DFT results

When ordered Hf0.5Zr1.5TaN3 (#187) (constrained to the HfTa2Nb3N6 lattice) is calculated with optB86b-vdW, the DOS within ~0.4 eV of EF is 0.352 states/eV per atom.
We ran DFT (LDA) on YNiAuZn (#160) (under biaxial strain of +2.25% in the (0001) plane) and found that its DOS within ~0.2 eV of EF is 0.554 states/eV per atom, its Fermi-surface average of vF is 5.374 10⁵ m/s, its energy relative to the unstrained structure is 9.112 meV per atom and its average in-plane stress (tensile positive) is 3.785 GPa.
When K2SO4 (I4/mmm) is calculated with DFT-r2SCAN, the calculated band gap Eg is 0.4 eV.
When CsK3H4S4 (R3m) is calculated with DFT-PBEsol, the orientationally averaged electronic relative permittivity εr,∞ is 2.980, the isotropically averaged refractive index n(λ → ∞) is 1.726 and the Δn (ne − no) is -0.077.
We ran DFT (LDA) on MgMoAu2 (#123) (constrained to the MgMoIr2 lattice) and found that its DOS within ~0.2 eV of EF is 0.416 states/eV per atom and its Fermi-surface average of vF is 5.834 10⁵ m/s.
We ran MACE-MPA-0 (machine-learned potential) on ZrNi6Al (#123) and found that its G_Hill is 87.99 GPa, its E_Hill is 226.1 GPa, its C11 is 275.2 GPa, its C12 is 129.1 GPa, its C13 is 135.2 GPa and its C33 is 229.3 GPa.
We ran DFT (LDA) on MoAlSb (#107) and found that its DOS within ~0.2 eV of EF is 0.123 states/eV per atom.
When ScRhH6 (#166) is calculated with PET-OMat-S (machine-learned potential), the lowest optical phonon frequency at Γ (imaginary shown as negative) is -132.1 cm^-1.
We ran DFT-PBEsol on PbGe3Si2N8 (#166) and found that its θD^el is 725.8 K.
When BaTiP2 (R-3m) (on the lattice of BaZrP2) is calculated with PBEsol+DMFT, the largest persistent d-electron local moment in the paramagnet is 0.061 Bohr magnetons, the highest instantaneous on-site magnetic moment of the d electrons is 1.461 Bohr magnetons and the quasiparticle mass enhancement is 1.070.
When ZrVI6 (#162) (at 8 GPa) is calculated with rVV10 (remark: not the ground state), the calculated band gap Eg is 0.0 eV.
We ran DFT-HSE06 on aluminum niobate (#119) (under biaxial strain of +1% in the (001) plane) and found that its calculated band gap Eg is 3.0 eV.